DFT results

AlMoO3(01-12) surface in No. 148 | r2SCAN+U | valence band maximum below the vacuum level 5.30 eV
PbSc2Se4(100) surface in No. 62 | r2SCAN+rVV10 | surface energy γ 0.51 J/m²
Ba7Bi2O12 in No. 155 | HSE | calculated electronic band gap 3.12 eV
CoIr2 in P63/mmc | r²SCAN | formation energy per atom 0.01 eV/atom
Ti2Si2O7(111) surface in No. 12 | r²SCAN | surface energy γ 1.14 J/m²
V3Ni9Cu2(010) surface in No. 65 | RPBE (remark: on (010), next to Cu and Ni) | DFT-RPBE CO2 dissociation barrier starting from the gas-phase molecule 1.17 eV | DFT-RPBE transition state energy for dissociative chemisorption of CO2 1.17 eV
SrPb2Bi(001) surface in No. 123 | r2SCAN+rVV10 | surface energy γ 0.58 J/m²
Sr3LaAsTe2Se in No. 160 | r2SCAN+rVV10 | calculated lowest direct bandgap 1.80 eV
In8Bi in No. 162 | r2SCAN+rVV10 | mass per unit volume 7.83 g/cm³ | E_coh 2.61 eV/atom | electronic DOS g(EF) 0.48 per eV per atom
Tl2Hf2O5 in No. 2 | HSE | calculated lowest direct bandgap 2.61 eV | calculated energy gap including spin-orbit interaction 2.22 eV
Nb2O5 in No. 107 | r²SCAN | magnetic moment 0.00 μB per atom
Cu12CdZn5Ge5PoSe24 in No. 5 | HSE | volume 22.8 Å^3/atom
Tl2Sr12Zn25O39 in No. 1, spin-restricted | HSE | formation energy per atom -1.80 eV/atom
CaTiO3 in No. 161 | HSE | calculated electronic band gap 4.46 eV; vs measured: CaTiO3 (Pnma): band gap = 3.4 eV
SnSbF5 in No. 9 | r²SCAN | formation energy per atom -2.42 eV/atom
HfNi in No. 62 | r²SCAN | magnetic moment 0.00 μB per atom
Na2ScInS4 in No. 166 | r2SCAN+rVV10 | shear modulus of elasticity 38 GPa | E-modulus 93 GPa
Cs8Zr4Ti6Si6O35Te in No. 1 | r²SCAN | K0 53 GPa
Cs2SrF4 in No. 139 | r²SCAN | formation energy per atom -3.43 eV/atom
TiSn5O12 in No. 13 | r2SCAN+rVV10 | volume 11.5 Å^3/atom
Sc9Ti2Ta2C11 in No. 2 | r²SCAN | volume 13.3 Å^3/atom
Be2GaPN4 in No. 121 | HSE | calculated lowest direct bandgap 4.73 eV
ordered Ba0.5Sr0.5Sc4Ru3Sb in No. 99 | r²SCAN | K0 69 GPa
PbLu15Ti16O56 in No. 166 | r²SCAN | volume 11.4 Å^3/atom
BiSb3Te3 in No. 166 | HSE | calculated electronic band gap 0.00 eV
NaSc2Ti6Mo2N11 in No. 166 | r²SCAN | mass per unit volume 5.61 g/cm³ | ΔE vs. competing phases -14 meV/atom | E_coh 6.23 eV/atom | electronic DOS g(EF) 0.27 per eV per atom
Sb5O6Cl3 in No. 148 | HSE | calculated electronic band gap 4.58 eV
Bi2MgO4 in C2/m | r²SCAN | shear modulus of elasticity 35 GPa | E-modulus 87 GPa
ZrNiPd2 in No. 194 | r²SCAN | formation energy per atom -0.67 eV/atom
Li6Nb2O7 in P-1 | r²SCAN | calculated lowest direct bandgap 0.57 eV
Hf8HgZn2C6Bi in No. 25 | r²SCAN | volume 15.4 Å^3/atom
Ni18ZnGa11Al6 in Pm | r²SCAN | H adsorption energy (r2SCAN) -0.44 eV | Cl adsorption energy (r2SCAN) -1.20 eV | r2SCAN-calculated ΔΔE_ads(H − Cl) 0.76 eV